[PBEsol] orthorhombic CuInSe2 (copper indium selenide) (space group Ima2, orthorhombic), atomic ordering with C2 symmetry: formation enthalpy = -0.38 eV per atom; vs measured: CuInSe2 (I-42d): formation enthalpy = -200 kJ/mol
[TM] monoclinic Ba3TaO6 (space group C2/m, monoclinic) (remark: doubtful: it includes the strain energy of another functional's geometry): formation enthalpy = -2.77 eV per atom
[PET-OMAD-S+D3(BJ) (machine-learned potential)] triclinic C8H6BrN (space group P-1, triclinic): formation enthalpy = 0.03 eV per atom
[RPA@r²SCAN] orthorhombic GeH4 (monogermane) (space group P212121, orthorhombic): formation enthalpy = 0.11 eV per atom
[HSE06] monoclinic Ba2Si3O8 (dibarium trisilicate) (space group C2/m, monoclinic): formation enthalpy = -2.85 eV per atom; vs measured: Ba2Si3O8 (P21/c): formation enthalpy = -1000.2 kcal/mol (298 K)
[PET-MAD-S 1.6 (machine-learned potential)] tetragonal Tl2TaSCl5 (space group I4mm, tetragonal): formation enthalpy = -1.39 eV per atom
[rVV10] orthorhombic C10H4F2O2Te (space group Pnma, orthorhombic): formation enthalpy = -0.27 eV per atom
[BEEF-vdW] trigonal Co3Ni5Al4 (space group P3m1, trigonal) (remark: doubtful: it includes the strain energy of another functional's geometry): formation enthalpy = -0.41 eV per atom
[LDA] Sc4SiSe3 (space group Cmmm) (remark: doubtful: it includes the strain energy of another functional's geometry): formation enthalpy = -1.56 eV per atom
[r2SCAN] tetragonal BaCaZrTiO6 (space group P4mm, tetragonal): formation enthalpy = -3.48 eV per atom
[PET-MAD-S 1.6 (machine-learned potential)] orthorhombic Mg3RuPd2InPb2 (space group Amm2, orthorhombic): formation enthalpy = -0.30 eV per atom
[r²SCAN+rVV10] orthorhombic V4Nb2MoWSe16 (space group Amm2, orthorhombic): formation enthalpy = -0.84 eV per atom
[r2SCAN] orthorhombic BaPtAl2 (space group Cmcm, orthorhombic) (remark: doubtful: it includes the strain energy of another functional's geometry): formation enthalpy = -0.86 eV per atom
[PET-OMAD-S (machine-learned potential)] monoclinic Re2S2SeTe (space group Pm, monoclinic) (remark: doubtful: it includes the strain energy of another functional's geometry): formation enthalpy = -0.25 eV per atom
[HSE06] triclinic Ag2HgSiSeTe3 (space group P1, triclinic) (remark: doubtful: it includes the strain energy of another functional's geometry): formation enthalpy = -0.15 eV per atom
[BLYP] rhombohedral MgAl2GeO6 (space group R-3, rhombohedral): formation enthalpy = -2.61 eV per atom